## Ti3MoCo2 (Fmm2)
GGA-PBE results
formation energy: -0.2 eV per atom

## Pb2HfRuO6 (C2/m)
GGA-PBE results
formation energy: -1.7 eV per atom

## orthorhombic ditungsten carbide
r²SCAN results
remark: doubtful: it includes the strain energy of another functional's geometry
formation energy: 0.0 eV per atom
observed: W2C (P-3m1): formation enthalpy = -26.4 kJ/mol (298 K)

## orthorhombic NiCu (Cmmm, no. 65)
revPBE results
remark: doubtful: it includes the strain energy of another functional's geometry
formation energy: 0.1 eV per atom